At the LDA level, Mg3Co4Si4 (No. 217) shows a N(E) within ~0.4 eV of E_F of 0.418 states/eV per atom.
According to r2SCAN+SOC, W3RuCN (No. 5) has a N(E) within ~0.4 eV of E_F of 0.472 states/eV per atom.
According to rev-vdW-DF2, ZrMo2N3 (R32) has a N(E) within ~0.4 eV of E_F of 0.478 states/eV per atom.
According to PBEsol, Nb3Ir (No. 223) has a N(E) within ~0.4 eV of E_F of 0.767 states/eV per atom, a Voigt–Reuss–Hill shear modulus of 108.2 GPa, an isotropic Young's modulus in the Voigt–Reuss–Hill (VRH) scheme of 282.0 GPa, a second-order elastic constant C11 of 452.4 GPa, a second-order elastic constant C12 of 133.0 GPa and a second-order elastic constant C44 of 82.92 GPa.
According to LDA, LaPdIn2 (No. 225) has a N(E) within ~0.4 eV of E_F of 0.479 states/eV per atom, a Voigt–Reuss–Hill shear modulus of 8.16 GPa, an isotropic Young's modulus in the Voigt–Reuss–Hill (VRH) scheme of 23.76 GPa, a maximum phonon frequency at Γ (simulation cell) of 168.6 cm-1, a Poisson's ratio (Voigt–Reuss–Hill average) of 0.455 and a longitudinal sound velocity v_l (polycrystalline) of 3.310 km s⁻¹.
At the HSE06 level, Y3SnAs4 (No. 221) shows a N(E) within ~0.4 eV of E_F of 0.127 states/eV per atom.
At the optB88-vdW level, BaCu2 (No. 65) shows a N(E) within ~0.4 eV of E_F of 0.439 states/eV per atom.
At the r²SCAN level, Sc4As3S (No. 65) shows a N(E) within ~0.4 eV of E_F of 0.255 states/eV per atom.
At the r²SCAN level, Ta2HfSnSe8 (C2/m) shows a N(E) within ~0.4 eV of E_F of 0.315 states/eV per atom.
According to LDA, Sc2Nb2SnGe (No. 74) has a N(E) within ~0.4 eV of E_F of 0.801 states/eV per atom.
At the LDA level, Co2NiCu3Sn6 (No. 148) (P = 12 GPa) shows a N(E) within ~0.4 eV of E_F of 0.515 states/eV per atom.
At the rVV10 level, Ge2Te2SSe (Cm) shows a N(E) within ~0.4 eV of E_F of 0.408 states/eV per atom, a maximum phonon frequency at Γ (simulation cell) of 348.1 cm-1 and an alloy formation enthalpy from the Cm parent compounds Ge2S3Se and Ge2Te3Se of 13.92 meV per atom.